Q: What does DFT-HSE06 give for ordered Ga0.25Al0.75Sb0.25As0.75 (Amm2) (remark: doubtful: it includes the strain energy of another functional's geometry)?
A: The energy of mixing from GaAl3As4 and GaAl3Sb4 in the Amm2 structure is 40.21 meV/atom.